First-principles data

Crystal, System, Theory, Remark, Result
wurtzite AlN, "defect pair of a substitutional O impurity at the N site and a substitutional Ti impurity at the Al site (ON–TiAl), charge +1, spin 1/2, about Cs symmetry, nucleus: Al with 4 N at 1.87 to 1.91 Å, 2.98 Å from the atom with the most spin, mean of 2 alike", DFT-HSE06, -, ²⁷Al CQ 4.16 MHz; electric field gradient asymmetry parameter 0.86; atomic spin population (Voronoi partitioning) 0.002 electrons
sapphire (Al2O3), "interstitial Ni atom (Ni_i), charge -1, spin 1/2, about C1 symmetry, nucleus: Al with 5 O at 1.79 to 2.15 Å and 1 Ni at 2.18 Å, 2.18 Å from the atom with the most spin", r²SCAN on HSE06 geometries, this charge is never the stable one, ²⁷Al CQ -10.5 MHz; atomic spin population (Voronoi partitioning) 0.027 electrons